Calculated properties

## hexagonal digallium trisulfide
DFT (r2SCAN) results
Kurtz–Perry effective second-harmonic generation coefficient dKP: 8.91 pm/V
largest nonlinear optical coefficient d with fundamental and second harmonic polarised in the same direction: 19.4 pm/V
Miller coefficient: 0.100 pm/V

## HfZrS4 (hafnium zirconium sulfide) (space group C2/m), at 300 K
r²SCAN+rVV10 results
κL: 8.3 W/m-K
kL (no isotope scattering): 8.3 W/m-K
κL at 100 nm grain size: 4.4 W/m-K
thermal diffusivity of the lattice: 5.1 mm²/s
volumetric specific heat at constant volume: 1.62 MJ/(m³ K)
heat-capacity-weighted relative anharmonic linewidth (% of phonon frequency): 4.0

## Cu3VTe2S2 (space group Cmm2)
DFT (r2SCAN) results
E_above_hull: 5 meV per atom
cohesive energy Ec: 3.86 eV per atom
calculated density: 5.18 g/cm³
spin-orbit-corrected formation energy per atom: -0.504 eV per atom

## chalcopyrite beryllium silicon nitride (space group I-42d)
DFT (r2SCAN) results
Fröhlich coupling constant α for electrons: 0.705
binding energy of the electron polaron: 91 meV
polaronic electron mass: 0.41 mₑ
valence-band Fröhlich constant: 1.62
binding energy E_pol of a hole polaron: 211 meV
m_pol (holes): 1.9 mₑ

## Mn5O8 (space group C2/m), at 600 K
r²SCAN+U results
κL: 6.5 W/m-K
kL (no isotope scattering): 6.5 W/m-K
κL at 100 nm grain size: 4.9 W/m-K
thermal diffusivity of the lattice: 1.8 mm²/s
volumetric specific heat at constant volume: 3.61 MJ/(m³ K)
heat-capacity-weighted relative anharmonic linewidth (% of phonon frequency): 2.3

## NaHg2O2I (space group P6_222)
hybrid DFT (HSE06) results
electronic dielectric constant: 4.56
optical refractive index: 2.14
optical birefringence: 0.201
optical reflectivity at photon energies below Eg: 0.131
electronic polarizability: 16.9 Å³ per formula unit

## B2 HfCo (space group Pm-3m)
DFT (r2SCAN) results
avg. on-site spring constant k of Hf: 178 N/m
avg. on-site spring constant k of Co: 110 N/m

## La2ZnIrO6 (lanthanum zinc iridium oxide) (space group P2_1/c)
DFT (r2SCAN) results
remark: may be too low, without LO-TO splitting
max. phonon frequency: 666 1/cm

## Y5Ir3 intermetallic (space group P4/ncc), Ir(4f) photoemission peak, reference: iridium, in space group 225
DFT (r2SCAN) results
binding energy below the Fermi energy: 59.73 eV
core-level shift (CLS): -1.07 eV
core-level binding energy shift due to initial-state effects: -1.40 eV
relaxation contribution to the binding energy shift: 0.33 eV

## brannerite-type MnV2O6 (space group C2/m)
r²SCAN+U and HSE06 results
electronic dielectric constant: 5.39
phonon contribution to the static permittivity: 12.6
optical refractive index: 2.32
optical birefringence: 0.251
optical reflectivity at photon energies below Eg: 0.158
electronic polarizability: 14.4 Å³ per formula unit

## Sr2TmTaO6 (strontium thulium tantalum oxide) (space group P2_1/c)
DFT (r2SCAN) results
remark: without LO-TO splitting
highest optical phonon frequency at Γ: 815 1/cm

## K2PbCr2O8 (potassium lead chromium oxide) (space group R-3m), hole carriers
r²SCAN+SOC results
remark: The holes are so heavy that they may hop rather than move in bands, which the calculation assumes
thermopower at 900 K for a doping level of 1e+18 cm⁻³: 833 μV/K
thermopower at 900 K for a doping level of 1e+19 cm⁻³: 634 μV/K
thermopower at 900 K for a doping level of 1e+20 cm⁻³: 436 μV/K
thermopower at 900 K for a doping level of 1e+21 cm⁻³: 234 μV/K